Calculated properties

1. Ti3Mo2 (space group R-3m), -1% biaxial strain in the (0001) plane: EAM (force field) (remark: without LO-TO splitting) highest zone-center phonon 293 cm-1
2. Mg2LaHgP3 (space group P63/mmc): BEEF-vdW (remark: doubtful: the smearing may have much effect on the result; without LO-TO splitting) highest zone-center phonon 372 cm-1
3. Cu2CdSiSeTe3 (space group Cm), -3% uniaxial strain along [100], other dimensions held: PET-MAD-S 1.6 (machine-learned potential) (remark: without LO-TO splitting) highest zone-center phonon 378 cm-1
4. PdCu2Sn2 (space group P-6m2): PET-MAD-S 1.6 (machine-learned potential) (remark: without LO-TO splitting) highest zone-center phonon 228 cm-1